DFT results

[r²SCAN+U+rVV10] CoCl2·H2O (#33): mean atomic spin moment of cobalt including its induced spin density = 3 μ_B
[r2SCAN] Rh5ZrAs (#123): first-neighbor distance r(Rh–As) = 2.46 Å, first-neighbor distance r(Rh–Rh) = 2.79 Å, first-neighbor distance r(Zr–Rh) = 2.79 Å
[r2SCAN] Hf9Re4B (P63/mmc): Hf 5d contribution to N(EF) in states per eV per Hf atom = 0.54, Re 5d contribution to N(EF) in states per eV per Re atom = 0.43, B 2p contribution to N(EF) in states per eV per B atom = 0.059
[r²SCAN + SOC] CdAg3Na3Cl8 (#166): energy separation of the spin-split valence bands = 0.00 meV, VB spin-splitting coefficient α = 0.00 eV Å, spin splitting of the conduction band = 0.00 meV, spin-splitting parameter α of the conduction band = 0.00 eV Å